Computed values

When CoTi4S8 (C2/m) is calculated with r²SCAN, the avg. Bader vol. (Co) is 10.5 Å3, the avg. Bader vol. (Ti) is 8.8 Å3 and the avg. Bader vol. (S) is 23.0 Å3. We ran r²SCAN on Nb3Mn8Rh (P3m1, trigonal) and found that its avg. Bader vol. (Nb) is 15.9 Å3, its avg. Bader vol. (Mn) is 13.2 Å3 and its avg. Bader vol. (Rh) is 19.5 Å3. When Zr2Co2Ir (Immm, orthorhombic) is calculated with r²SCAN, the avg. Bader vol. (Zr) is 13.6 Å3, the avg. Bader vol. (Co) is 14.4 Å3 and the avg. Bader vol. (Ir) is 22.7 Å3. We ran r²SCAN on Er2Ru3Ge5 (Ibam) and found that its avg. Bader vol. (Er) is 15.6 Å3, its avg. Bader vol. (Ru) is 18.9 Å3 and its avg. Bader vol. (Ge) is 17.0 Å3.